non-crystalline In–Ga–Zn oxide with [In]:[Ga]:[Zn] = 1:2:1, O atom (bonded to 2 Ga and 1 Zn at 1.82 to 1.93 Å) (the higher in coupling of 2 such), defect-free, melt-quenched sample 7 by r2SCAN with semicore states (remark: such values missed their lab check; a learned potential made the glass) -> quadrupole coupling C_Q of ¹⁷O 5.45 MHz
non-crystalline In–Ga–Zn oxide with [In]:[Ga]:[Zn] = 1:1:4, O atom (bonded to 4 Zn; 3.03 Å from the defect) at an O vacancy (charge 0; the missing O was bonded to 4 Zn; nearest metals Zn at 1.6 Å, Zn at 1.7 Å, Zn at 1.8 Å, Zn at 1.8 Å and Ga at 3.5 Å) by LAK on r2SCAN geometries (remark: such values missed their lab check; a learned potential made the glass) -> quadrupole coupling C_Q of ¹⁷O 3.01 MHz
amorphous In-Zn-O with In:Zn = 2:1, O atom (bonded to 3 In and 1 Zn; 3.18 Å from the defect) at an O vacancy (charge +2; the missing O was bonded to 3 In and 1 Zn; nearest metals Zn at 2.0 Å, In at 2.4 Å, In at 2.5 Å, In at 2.6 Å and In at 3.3 Å) by r2SCAN (remark: such values missed their lab check; a learned potential made the glass; the sign means little, as η is near 1) -> quadrupole coupling C_Q of ¹⁷O 3.06 MHz, field-gradient asymmetry η 0.90
amorphous Ga-Zn-O with Ga:Zn = 2:1, O atom (bonded to 2 Ga and 1 Zn at 1.85 to 1.98 Å), defect-free, melt-quenched sample 6 by r2SCAN with semicore states (remark: such values missed their lab check; a learned potential made the glass; the sign means little, as η is near 1) -> quadrupole coupling C_Q of ¹⁷O -5.27 MHz
non-crystalline In–Ga–Zn oxide with [In]:[Ga]:[Zn] = 1:4:1, O atom (bonded to 2 Ga; 3.58 Å from the defect) at interstitial H (charge +1; as a hydroxyl; nearest metals Ga at 2.4 Å, In at 2.7 Å, Ga at 3.0 Å, Zn at 3.1 Å and Ga at 3.4 Å) by HSE06 on r2SCAN geometries (remark: such values missed their lab check; a learned potential made the glass) -> quadrupole coupling C_Q of ¹⁷O -5.39 MHz
amorphous In-Ga-O with In:Ga = 1:2, O atom (neighbours Ga at 1.79 Å (which has 4 O), Ga at 1.91 Å (5 O), In at 2.11 Å (5 O), In at 2.51 Å (6 O); 2.61 Å from the defect) at interstitial H (charge -1; as H on metal; nearest metals Ga at 1.6 Å, In at 2.5 Å, Ga at 2.7 Å, Ga at 2.8 Å and In at 3.5 Å) by r2SCAN (remark: such values missed their lab check; a learned potential made the glass; usually not the lowest form at this charge; includes a lasting rearrangement of the glass) -> quadrupole coupling C_Q of ¹⁷O 3.00 MHz, field-gradient asymmetry η 0.74
amorphous In-Ga-O with In:Ga = 2:1, O atom (bonded to 3 In and 1 Ga at 2.03 to 2.65 Å), defect-free, melt-quenched sample 3 by LAK on r2SCAN geometries (remark: such values missed their lab check; a learned potential made the glass) -> quadrupole coupling C_Q of ¹⁷O 3.90 MHz
amorphous In-Zn-O with In:Zn = 1:2, O atom (neighbours Zn at 1.96 Å (which has 4 O), In at 2.15 Å (5 O), In at 2.15 Å (4 O), Zn at 2.21 Å (5 O); 2.2 Å from the defect) at an O vacancy (charge +2; the missing O was bonded to 1 In and 3 Zn; nearest metals Zn at 2.0 Å, Zn at 2.1 Å, Zn at 2.5 Å, In at 2.8 Å and In at 2.9 Å) by LAK on r2SCAN geometries (remark: such values missed their lab check; a learned potential made the glass; includes a lasting rearrangement of the glass) -> quadrupole coupling C_Q of ¹⁷O 3.04 MHz, field-gradient asymmetry η 0.54